We ran r2SCAN on the TiP2 (210) surface (space group Pnma) (terminated by a half-occupied layer of P, with P beneath) and found that its surface energy is 1.1 J/m^2. We ran r2SCAN on the Ba2SnS3F2 (011) surface (space group Pnma) (Ba-terminated, with S beneath) and found that its surface energy is 0.4 J/m^2. We ran r2SCAN on the YMg11Pd (010) surface (space group C2/m) (terminated by a half-occupied layer of Mg, with 2 Mg and 2 Mg beneath) and found that its surface energy is 0.8 J/m^2. We ran r2SCAN on the Ca10(PO4)6Te (01-11) surface (space group P-3) (O-terminated, with Ca and O beneath) and found that its surface energy is 0.8 J/m^2. We ran r²SCAN+rVV10 on the ordered Sn0.5Ge0.5Te (010) surface (space group Pm) (terminated by a half-occupied layer of SnTe, with GeTe beneath) and found that its surface energy is 0.4 J/m^2. When the Rh2MoO6 (100) surface (space group P42/mnm) (terminated by 3 O, with Rh2Mo beneath) is calculated with r2SCAN, the surface energy is 1.4 J/m^2. We ran r2SCAN on the (100) surface of rock-salt ZrC (space group Fm-3m) (ending in ZrC over ZrC) and found that its surface energy is 1.7 J/m^2. In experiments on ZrC (Fm-3m), the mean surface energy is 0.9 J/m². We ran r2SCAN on the PtZn2Ga (10-10) surface (space group P63/mmc) (terminated by a half-occupied layer of Ga, with PtZn2 beneath) and found that its surface energy is 1.2 J/m^2. We ran r²SCAN+rVV10 on the (01-12) surface of hexagonal Sb2Te (space group P-3m1) (ending in Sb over Sb and Te) and found that its surface energy is 0.5 J/m^2. When the Sc2V2O7 (010) surface (space group P-1) (O-terminated, with O, Sc, V, O and O beneath) is calculated with r²SCAN+U, the surface energy is 1.0 J/m^2. When the Zn2SnSe4 (001) surface (space group I-42m) (terminated by a half-occupied layer of Sn, with 2 Se beneath) is calculated with r²SCAN+rVV10, the surface energy is 0.7 J/m^2. We ran r2SCAN on the Ba2AgTeO6 (112) surface (space group I4/m) (O-terminated, with O and O beneath) and found that its surface energy is 0.8 J/m^2. We ran r2SCAN on the SrPt2Al (01-12) surface (space group R-3m) (Pt2Al-terminated, with Sr beneath) and found that its surface energy is 1.2 J/m^2. When the (110) surface of SrB4O7 (space group Pmn21) (ending in SrO over O) is calculated with r2SCAN, the surface energy is 1.1 J/m^2. When the ordered In0.5Al0.5P (110) surface (space group I-42d) (P-terminated, with InAl beneath) is calculated with r2SCAN, the surface energy is 0.9 J/m^2. We ran r2SCAN on the La2RhAl4Ge2 (101) surface (space group I4/mmm) (Al-terminated, with Ge beneath) and found that its surface energy is 1.3 J/m^2. When the TiGeSi (001) surface (space group Cmcm) (TiGeSi-terminated, with TiGeSi beneath) is calculated with r2SCAN, the surface energy is 1.4 J/m^2. When the Ca2InNbO6 (010) surface (space group P21/c) (O-terminated, with O and Ca beneath) is calculated with r2SCAN, the surface energy is 1.3 J/m^2. When the (101) surface of PuIr2Si2 (space group P4/nmm) (ending in half a plane of Pu over IrSi) is calculated with r2SCAN, the surface energy is 1.8 J/m^2. We ran r2SCAN on the Sr4PtO6 (11-20) surface (space group R-3c) (terminated by 2 Sr, with 2 O beneath) and found that its surface energy is 0.9 J/m^2. When the Cs2WS4 (101) surface (space group Pnma) (Cs-terminated, with 2 S and S beneath) is calculated with r²SCAN+rVV10, the surface energy is 0.3 J/m^2. We ran r2SCAN on the tetragonal GdNbO4 (101) surface (GdO-terminated, with O beneath) and found that its surface energy is 1.2 J/m^2. When the (211) surface of Sr2B2O5 (space group P21/c) (ending in 2 O over 2 O and Sr2B2O2) is calculated with r2SCAN, the surface energy is 0.6 J/m^2. When the Heusler Ni2TiGa (110) surface (space group Fm-3m) (Ni2TiGa-terminated, with Ni2TiGa beneath) is calculated with r2SCAN, the surface energy is 1.9 J/m^2.